At the r2SCAN level, CuZnBa4F12 (C2/m) shows a ⟨dNN⟩ (Zn site, 6-fold coordination) of 2.037 Å.
According to r2SCAN+rVV10, H4ZnO2F2 (C2/m) has a ⟨dNN⟩ (Zn site, 6-fold coordination) of 2.054 Å.
At the r2SCAN level, Zn3Pt2SrBa (Cm) shows a ⟨dNN⟩ (Zn site, 6-fold coordination) of 2.708 Å.
According to HSE06, Cd3Zn3S4Se2 (C2/m) has a ⟨dNN⟩ (Zn site, 6-fold coordination) of 2.661 Å.
At the PBEsol level, ZnSn2Pb3S6 (C2/m) shows a ⟨dNN⟩ (Zn site, 6-fold coordination) of 2.638 Å.